Computed values

[PBEsol ΔSCF on r²SCAN geometries] InGaZnO₄ in P2/m, (V_{Zn}–Al_{Zn}) defect complex, Ga and Zn ordered in rows, charge -1, atom: O with 3 In at 2.09 to 2.10 Å, 2.0 Å from the defect (remark: such values missed their lab check): O 1s core-level shift relative to the same site in the perfect crystal = -1.11 eV, O 1s core-level shift with respect to the site-averaged pristine bulk value = -1.35 eV